DFT results

DFT-LDA run on ordered NaCl0.5Br0.5 (R-3m, #166), neutral Na-site vacancy (V_{Na}), calculated in a cell of 28 atoms (remark: doubtful: the moment doesn't fit the electron count, so bands are partly filled on this k-mesh) finished: net spin magnetization integrated over the cell = 0.789 Bohr magnetons, highest spin magnetic moment among all atomic sites = 0.103 Bohr magnetons
RPBE run on AgCl2Li (110) surface (P4/mmm, #123), d_slab = 10.7 Å finished: ionization energy = 4.93 eV